DFT results

Task: estimate the harmonic transition-state theory on rev-vdW-DF2 result for the reaction Ru(C2H5)Cp(CO)2* → Ru(cyclo[CCHCHCHCH])(C2H5)(CO)2* + H* on Ru(0001) precovered with 5.0 O per nm² (slab cell with a surface area of 1.59 nm²) (remark: this method missed its lab check on clean surfaces' barriers; may be too fast, as any rise to the separated fragments isn't counted).
Answer: log10(kf/s⁻¹) at 200 °C 9.2, log10(kf/s⁻¹) at 300 °C 9.7, log10(kf/s⁻¹) at 400 °C 10.1 and common logarithm of the reaction probability per surface collision from the gas phase at 300 °C, layer blocking not included 0.0

Q: What does harmonic transition-state theory on RPBE//rev-vdW-DF2 give for the reaction Mo((CH3)3CN)2(N(CH3)2)2* → Mo((CH3)3CN)2(CH3NCH2)(N(CH3)2)* + H* on Mo(110) precovered with 3.4 N(CH3)2 per nm² (slab cell with a surface area of 1.75 nm²) (remark: the layer rearranges into a higher form than its reference, and a lower one may exist; may be too fast, as any rise to the separated fragments isn't counted; the reactant is unbound in this method, so this means little)?
A: The log10(kf/s⁻¹) at 200 °C is -51.0, the log10(kf/s⁻¹) at 300 °C is -41.2 and the log10(kf/s⁻¹) at 400 °C is -34.4.